Simulation summary

The (110) surface plane of AlVO4 [#63] (4.5 Å thick film) was studied in WC (remark: doubtful: it includes the strain energy of another functional's geometry), where its γ_surf equals 0.71 J/m^2.

Within r²SCAN+SOC, the (110) surface plane of BaInP [#129] (9.6 Å thick film) is found to have a density of states within about 0.2 eV of the Fermi energy of 0.243 states/eV per atom.

Within HSE03, Al substituting for Ga in In2GaAs2Sb [P-3m1] (1 in 4) is found to have a density of states within about 0.4 eV of the Fermi energy of 0.397 states/eV per atom.

The (10-10) surface plane of La3IrSn3Ge2 [#189] (13.2 Å thick film) was studied in DFT-PBEsol, where its calculated energy band gap equals 0.00 eV.

Within HISS+SOC, the (010) surface plane of Ba2HgPSb [#11] (11.7 Å thick film) is found to have a calculated energy band gap of 1.11 eV.

Within DFT-r2SCAN, Li2Ta3N5 [C2/m] is found to have a cell length a of 9.817 Å, a length of lattice vector b of 4.196 Å, a lattice constant c of 9.632 Å and a β (conventional cell) of 91.06 deg.

A mercury-for-aluminum substitution (Hg_Al) in LaZn2Al2 [#139] (1/10 substitution) was studied in DFT (LDA) (remark: doubtful: it includes the strain energy of another functional's geometry), where its substitution energy E_sub equals 0.26 eV.

Within AM05, a tungsten-for-iron substitution (W_Fe) (site 2 of 2) in FeSi2 [#64] (1/8 substitution) (remark: doubtful: it includes the strain energy of another functional's geometry) is found to have a substitution energy E_sub of 2.25 eV.

Within DFT-r2SCAN, MgV2O4 [#141] (remark: doubtful: the run may have ended in a false, metastable or unconverged electronic or spin state) is found to have a density of states within about 0.4 eV of the Fermi energy of 0.448 states/eV per atom.

A neutral vacancy on the bismuth sublattice (V_Bi) in Ca3Bi2Sb [#162] (36 atoms per supercell, pure elements as reference) was studied in r²SCAN+D3(BJ)-ATM (remark: doubtful), where its defect formation energy equals 0.93 eV.

Within DFT-r2SCAN, a lead-for-arsenic substitution (Pb_As) in MnPd5As [#123] (1/4 substitution) is found to have a density of states within about 0.4 eV of the Fermi energy of 0.353 states/eV per atom, an electron spin polarization in an energy window around E_F of 17.14 %, a net spin magnetization integrated over the cell of 18.15 μB and a highest spin moment of any atom of 4.327 μB.

Within DFT-PBEsol, the (100) surface of PtTe5 [Cmmm] (4.1 Å film) (remark: doubtful) is found to have an E_vac − E_F of 4.72 eV.

Within DFT-PBEsol, MgSi2O5 [#63] is found to have a hole eff. mass (directional harmonic avg.) of 2.651 mₑ, a polycrystalline shear modulus in the Voigt-Reuss-Hill approximation of 83.72 GPa, a Young's modulus E in the Hill approximation of 216.3 GPa, a polycrystalline Poisson's ratio ν (Hill average) of 0.292 and a longitudinal acoustic velocity (polycrystalline average) of 9.012 km s⁻¹.

Within DFT-PBEsol, the (100) surface plane of WPd2 [#71] (6.9 Å thick film) is found to have a density of states within about 0.2 eV of the Fermi energy of 0.932 states/eV per atom.

Within DFT-HSE06, the (11-20) surface plane of CaYRh4Sn2 [#187] (8.9 Å thick film) is found to have an E_vac − E_F of 3.86 eV.

Within GFN1-xTB (tight binding), a neutral vacancy on the germanium sublattice (V_Ge) (next to 4 Ge) in Ge7C [#215] (32-atom simulation cell) is found to have a density of states within about 0.4 eV of the Fermi energy of 0.337 states/eV per atom.